crystal & functional & remark & valence offset (film less substrate) [eV] & conduction offset (film less substrate) [eV] \\
\hline
orthorhombic CaSnO$_{3}$(001)/rhombohedral BaTiO$_{3}$(11-20) & r2SCAN+rVV10 with HSE06 band edges & - & -0.132 & 0.409 \\
M'-type GdTaO$_{4}$(11-1)/anti-K2NiF4-type Ca$_{4}$Bi$_{2}$O(001) & r2SCAN+rVV10 with HSE06 band edges & 4f levels left out & -4.92 & -0.244 \\
Fd-3m Si(100) on P-3m1 SnS2(0001), fit 2 & r2SCAN+rVV10 with HSE06 band edges & - & 0.704 & -0.463 \\
tetragonal K$_{2}$MgH$_{4}$(001)/cubic Si(110), coincidence cell 2 & r2SCAN+rVV10 with HSE06 band edges & - & 0.168 & 3.66 \\
rhombohedral SmSI(0001)/cubic GaAs(111)B, coincidence cell 2 & r2SCAN+rVV10 with HSE06 band edges & 4f levels left out & -2.60 & -0.732 \\
R-3m NaInSe2(11-20) on P63/mmc WSe2(0001) & r2SCAN+rVV10 with HSE06 band edges & - & -0.558 & -0.192 \\
cubic PtP$_{2}$(110)/cubic SrTiO$_{3}$(110), coincidence cell 2 & r2SCAN+rVV10 with HSE06 band edges & - & 2.33 & 0.750 \\
F-43m AlP(100) on Pnma Sb2Se3(100) & r2SCAN+rVV10 with HSE06 band edges & - & -0.0385 & 0.886 \\
SiC(100) (F-43m)/B1 LiF(100) & r2SCAN+rVV10 with HSE06 band edges & - & 6.64 & -2.99 \\
R-3 ZnSnF6(01-12) on Pna21 LiB3O5(210) & r2SCAN+rVV10 with HSE06 band edges & - & -1.95 & -4.04 \\
cubic GaP(110)/palmierite-type Sr$_{3}$V$_{2}$O$_{8}$(01-12) & r2SCAN+rVV10 with HSE06 band edges & - & 3.41 & 0.394 \\
hexagonal WS$_{2}$(0001)/hexagonal Al$_{4}$SiC$_{4}$(10-10) & r2SCAN+rVV10 with HSE06 band edges & - & 0.314 & -0.114 \\
Aea2 Si2CN4(100) on F-43m InAs(110) & r2SCAN+rVV10 with HSE06 band edges & - & -1.70 & 3.78 \\
I41/a CaMoO4(101) on P63mc ZnO(10-10) & r2SCAN+rVV10 with HSE06 band edges & - & -1.16 & 1.13 \\
cubic CaO(100)/cubic CdSe(110) & r2SCAN+rVV10 with HSE06 band edges & - & -0.645 & 3.28 \\
cubic perovskite RbCaF$_{3}$(110)/cubic ZnS(110) & r2SCAN+rVV10 with HSE06 band edges & - & -4.22 & 1.09 \\
monoclinic NiWO$_{4}$(010)/wolframite-type ZnWO$_{4}$(010) & r2SCAN+rVV10 with HSE06 band edges & - & 0.818 & 0.357 \\
monoclinic AlGa$_{3}$N$_{4}$(010) [wurtzite (11-20)]/cubic ZnSe(110) & r2SCAN+rVV10 with HSE06 band edges & - & -0.580 & 0.811 \\
pyroxene-type BiGaO$_{3}$(001)/cubic GaAs(110) & r2SCAN+rVV10 with HSE06 band edges & - & -2.28 & -0.642 \\
orthorhombic In$_{4}$Se$_{3}$(100)/monoclinic PaOBr$_{3}$(10-1) & r2SCAN+rVV10 with HSE06 band edges & - & 2.19 & 0.0111 \\
tetragonal SrO$_{2}$(001)/cubic PbF$_{2}$(111) & r2SCAN+rVV10 with HSE06 band edges & - & 1.47 & 0.745 \\
monoclinic Nb$_{2}$O$_{5}$(100)/rhombohedral AlF$_{3}$(0001) & r2SCAN+rVV10 with HSE06 band edges & - & 3.82 & -2.82 \\
tetragonal Zn$_{3}$P$_{2}$(100)/cubic InP(110), coincidence cell 2 & r2SCAN+rVV10 with HSE06 band edges & - & 0.428 & 0.217 \\
loellingite FeAs$_{2}$(010)/anosovite-type Ta$_{3}$N$_{5}$(110) & r2SCAN+rVV10 with HSE06 band edges & - & 0.942 & 0.0301 \\